DFT results

HSE06-D3(BJ)//r2SCAN+rVV10 gives the ligand transfer O* + TiF4 → O-TiF3* + F*, which hands F to a top Hf atom (originally bonded to 5 O) on bare amorphous HfO2 (1.19 nm² cell) (remark: not checked against measurements; a higher saddle may lie on the way; one patch of a glass that a learned potential made) a transition-state energy (relative to the separated reactants) of -2.32 eV and a reverse barrier of 0.08 eV.

optB88-vdW//r2SCAN+rVV10 gives the reaction [C4H11O3Si]* + Mo(CO)6 → [C4H11O3Si]Mo(CO)5* + CO at a full inhibitor layer of butyltrihydroxysilane (bound by Si(nBu)(OH)3 → SiC4H11O3* + ½ H2; 5.4 per nm²), less one molecule per cell, on clean (110) surface of tungsten (1.48 nm² cell) (remark: not checked against measurements; from a constrained structure, not a true saddle; the reference layer relaxed to a lower form; the top may be a constrained point on the way into the layer) a transition-state energy (relative to the separated reactants) of 2.14 eV.

optB88-vdW//r2SCAN+rVV10 gives the reaction N-[C2H6ClSi]* + Ru(EtCp)2 → N-Ru(EtCp)* + [C2H6ClSi]EtCp (Ru(EtCp)2 = bis(ethylcyclopentadienyl)ruthenium) at a full inhibitor layer of dichlorodimethylsilane (bound by SiMe2Cl2 + H* → SiC2H6Cl* + HCl; 2.6 per nm²), less one molecule per cell, on amorphous Si3N4 with 4.3 NH2 and 4.3 NH per nm² (1.16 nm² cell) (remark: not checked against measurements; from a constrained structure, not a true saddle; its edge-sharing tetrahedra may be unusually reactive; one patch of a glass that a learned potential made; the slab has a lower form) a transition-state energy (relative to the separated reactants) of 4.80 eV and an activation barrier (from the adsorbed state) of 5.95 eV.

r2SCAN+rVV10 predicts that the reaction [C4H9S]* + Mo(NtBu)2(NMe2)2 → NMe2* + [C4H9S]Mo(NtBu)2(NMe2) (Mo(NtBu)2(NMe2)2 = bis(tert-butylimido)bis(dimethylamido)molybdenum) at a full inhibitor layer of butanethiol (bound by BuSH → C4H9S* + ½ H2; 5.9 per nm²) on clean (110) surface of molybdenum (1.54 nm² cell) (remark: not checked against measurements; a surface atom is drawn up, over an unknown barrier; an inhibitor lifts off the surface, over an unknown barrier; from a constrained structure, not a true saddle) has a transition-state energy (relative to the separated reactants) of 7.85 eV and an activation barrier (from the adsorbed state) of 8.52 eV.

HSE06-D3(BJ)//r2SCAN+rVV10 predicts that the reaction O-H* + WCl5 → O-WCl4* + HCl at a full inhibitor layer of (dimethylamino)trimethylsilane (bound by SiMe3(NMe2) + H* → SiC3H9* + C2H7N; 2.7 per nm²), less one molecule per cell, on amorphous Al$_2$O$_3$ with 7.2 OH per 100 Å² of surface (1.11 nm² cell) (remark: not checked against measurements; an unconfirmed saddle; one patch of a glass that a learned potential made; the slab has a lower form) has a transition-state energy (relative to the separated reactants) of -1.53 eV, an activation barrier (from the adsorbed state) of 0.24 eV and a shift of the transition-state energy by the inhibitor (inhibited less uninhibited surface, each at its best site) of 0.01 eV.

HSE06-D3(BJ)//r2SCAN+rVV10 with a CCSD(T) cluster correction gives the reaction MoCl5 → MoCl4(CH3)* + Cl* (in which the surface's Si-C bond parts, with what it took from the surface in brackets) on amorphous SiO$_2$ with 4.1 Si-CH$_3$ groups/nm² (1.45 nm² cell) (remark: r2SCAN+rVV10 missed its lab check on barriers; may include the release of crowding strain; one patch of a glass that a learned potential made; the slab may have a lower form) a transition-state energy (relative to the separated reactants) of 1.45 eV.

r2SCAN+rVV10 gives the reaction Ru(C6H6)(chd) → C12H13Ru* + H* (by C-H scission; Ru(C6H6)(chd) = (benzene)(1,3-cyclohexadiene)ruthenium) at a full inhibitor layer of bis(dimethylamino)dimethylsilane (bound by SiMe2(NMe2)2 → SiC6H17N2* + ½ H2; 1.9 per nm²), less one molecule per cell, on clean (0001) surface of ruthenium (1.57 nm² cell) (remark: not checked against measurements; a higher saddle may lie on the way) a transition-state energy (relative to the separated reactants) of -1.85 eV, an activation barrier (from the adsorbed state) of 0.20 eV and a shift of the transition-state energy by the inhibitor (inhibited less uninhibited surface, each at its best site) of 1.27 eV.

rev-vdW-DF2//r2SCAN+rVV10 predicts that the reaction MoCl5 → MoCl5* (between the inhibitors) at a full inhibitor layer of methanethiol (bound by MeSH → CH3S* + ½ H2; 6.2 per nm²), less one molecule per cell, on TiN(100) (clean surface) (1.78 nm² cell) (remark: not checked against measurements; the top may be a constrained point on the way into the layer) has a transition-state energy (relative to the separated reactants) of -0.98 eV.

rev-vdW-DF2//r2SCAN+rVV10 gives the reaction MoCl5 → MoCl4* + Cl* (with one of the surface's O pulled off it and onto the Mo) on amorphous TiO$_2$ with 4.1 OH per 100 Å² of surface (1.46 nm² cell) (remark: r2SCAN+rVV10 missed its lab check on barriers; a higher saddle may lie on the way; one patch of a glass that a learned potential made; other bonds change too) a transition-state energy (relative to the separated reactants) of -1.11 eV.

rev-vdW-DF2//r2SCAN+rVV10 predicts that the reaction O-H* + HfCl4 → O-HfCl3* + HCl at a full inhibitor layer of aniline (bound by aniline + OH* → C6H6N* + H2O; 3.9 per nm²), less one molecule per cell, on amorphous Ta$_2$O$_5$ with 4.7 OH per 100 Å² of surface (1.27 nm² cell) (remark: not checked against measurements; one patch of a glass that a learned potential made; the slab has a lower form) has a transition-state energy (relative to the separated reactants) of -0.05 eV, an activation barrier (from the adsorbed state) of 0.80 eV, a shift of the transition-state energy by the inhibitor (inhibited less uninhibited surface, each at its best site) of 1.08 eV, a reaction energy (from the separated reactants to the adsorbed products) of -0.46 eV and a reaction energy (from the separated reactants to the separated products) of -0.34 eV.

r2SCAN on r2SCAN+rVV10 geometries gives the reaction Al-O + NH3 → Al-NH2 + H-O of one molecule with one Al-O bond in amorphous Zr$_2$Al$_2$O$_7$ network (at one 1.83 Å bond picked for a low transition state, with the attacked Al bonded to 5 O, and the leaving O to 2 Al and 1 Zr at angles of 111° and 127° to the bond) (remark: barely checked against measurements; a learned potential made the glass; other bonds change too; probably about 0.2 eV too low, to judge by coupled cluster on molecules; the search is unsure in glasses with a metal; the attacked bond doesn't fully break) a transition-state energy (relative to the free gas and the empty glass) of 1.32 eV and an activation barrier (from the molecule's lowest state beside the bond) of 1.30 eV.

rev-vdW-DF2//r2SCAN+rVV10 predicts that the reaction HfCp(NMe2)3 → Hf(C5H5)(NMe2)2* + NMe2* (HfCp(NMe2)3 = (cyclopentadienyl)tris(dimethylamido)hafnium) at a full inhibitor layer of pyrrole (bound by pyrrole → C4H4N* + ½ H2; 4.0 per nm²), less one molecule per cell, on clean (111) surface of copper (1.48 nm² cell) (remark: not checked against measurements; a surface atom is drawn up, over an unknown barrier; from a constrained structure, not a true saddle; the inhibitors move aside, over an unknown barrier) has a transition-state energy (relative to the separated reactants) of 0.62 eV, an activation barrier (from the adsorbed state) of 1.57 eV and a shift of the transition-state energy by the inhibitor (inhibited less uninhibited surface, each at its best site) of 0.81 eV.

r2SCAN+rVV10 gives the reaction Si-H + CH3OH → Si-OCH3 + H2 of one molecule with one Si-H bond in hydrogenated amorphous silicon nitride (a-SiN:H, 20 at.% H, Si$_{44}$N$_{62}$H$_{26}$ supercell) (at one 1.48 Å bond picked as typical, with the attacked Si bonded to 1 H and 3 N, and the leaving H to 1 Si) (remark: barely checked against measurements; the glass is a bond-switching model; probably about 0.2 eV too low, to judge by coupled cluster on molecules) a transition-state energy (relative to the free gas and the empty glass) of 2.04 eV and an activation barrier (from the molecule's lowest state beside the bond) of 2.04 eV.

ωB97M-V//r2SCAN+rVV10 gives the reaction HfCp(OMe)3 → Hf(C5H5)(OMe)2* + OMe* (with one of the surface's OH pulled off it and onto the Hf; HfCp(OMe)3 = (cyclopentadienyl)trimethoxohafnium) on hydroxylated monoclinic ZrO2(-111), with 4.5 bridging OH per nm² (1.33 nm² cell) (remark: r2SCAN+rVV10 missed its lab check on barriers) a transition-state energy (relative to the separated reactants) of -2.54 eV.

rev-vdW-DF2 on r2SCAN+rVV10 geometries predicts that the reaction Al-O + H2O → Al-OH + H-O of one molecule with one Al-O bond in amorphous Al3O3N (at one 1.79 Å bond picked as typical, with the attacked Al bonded to 2 O and 2 N, and the leaving O to 3 Al at angles of 89° and 131° to the bond) (remark: barely checked against measurements; a learned potential made the glass; probably about 0.2 eV too low, to judge by coupled cluster on molecules; the search is unsure in glasses with a metal; the attacked bond doesn't fully break) has a transition-state energy (relative to the free gas and the empty glass) of 1.91 eV.